Calculated properties

When LaRu₂Ga₂C (space group P4/mmm, no. 123) is calculated with DFT-r2SCAN, the resistivity–mean free path product along the worst axis is 14.5 ×10⁻¹⁶ Ω m². When PrMn7O12 (space group C2/m) is calculated with DFT-HSE06 (remark: 4f levels left out), the calculated bandgap Eg for a single spin orientation is 4.82 eV. We ran r²SCAN+rVV10 on C₁₃H₁₄O₂S₂ (space group P1̄, no. 2) and found that its electron band mass is 5.30 m₀. When TlPaTeO₆ (space group P3̄1c, no. 163) is calculated with DFT-r2SCAN, the Bader partial charge averaged over Tl sites is 0.86 e, the Bader partial charge averaged over Pa sites is 3.00 e, the Bader partial charge averaged over Te sites is 3.41 e and the Bader partial charge averaged over O sites is -1.21 e. When Sr₂CeOsO₆ (space group P2₁/c, no. 14) is calculated with DFT-r2SCAN, the Os spin moment magnitude (with SOC) is 0.91 μB. When Ta₄Ru₅Sn (space group P4/mmm, no. 123) is calculated with DFT-r2SCAN, the cell volume per atom is 15.9 A^3/atom. When AgBi₃O₂(PO₄)₂ (space group P1, no. 1) is calculated with DFT-r2SCAN, the bulk modulus B is 60 GPa. When ordered CaPt₂Sn₀.₅Ge₁.₅ (space group P4̄m2, no. 115) is calculated with DFT-r2SCAN, the interband imaginary permittivity ε″ at 0.5 eV is 53, the interband imaginary permittivity ε″ at 0.75 eV is 45, the interband imaginary permittivity ε″ at 1 eV is 38, the interband imaginary permittivity ε″ at 1.25 eV is 27, the interband imaginary permittivity ε″ at 1.5 eV is 24 and the interband imaginary permittivity ε″ at 2 eV is 12.